Crystal & Space group & Theory & Remark & Formation energy [eV/atom] \\
\hline
Al$_2$Pt$_4$YZr & P$\bar{6}$m2, No. 187 & HSE & doubtful: it includes the strain energy of another functional's geometry & -1.3 \\